{"compound": "Y2H2BrCl3", "space_group": "No. 156", "method": "r2SCAN+rVV10 shifted to the HSE06 gap", "energy at which direct absorption first reaches 1 per micrometre [eV]": 5.13, "calculated absorption onset energy minus bandgap [eV]": 0.01, "energy at which direct absorption first reaches 10 per micrometre [eV]": 5.23, "direct optical absorption coefficient α at λ = 589 nm [per μm]": 0.00, "ideal solar cell efficiency for a 0.5 μm thick absorber with direct absorption only [%]": 0.0}
{"compound": "Gd2Hf2O7", "space_group": "Fd-3m", "method": "r2SCAN meta-GGA", "mean atomic spin moment of gadolinium including its induced spin density [μB]": 7}
{"compound": "CaIr2Ge2", "space_group": "No. 139", "method": "r2SCAN meta-GGA", "modulus of elasticity in shear [GPa]": 75.1, "Young modulus [GPa]": 189, "negative ratio of transverse to axial strain": 0.26, "density [g/cm^3]": 10.6, "modulus of hydrostatic compression [GPa]": 130, "universal anisotropic index": 0.22}
{"compound": "AlAmTaO5", "space_group": "C2/c", "method": "r2SCAN meta-GGA", "electron effective mass m* [m_0]": 1.20}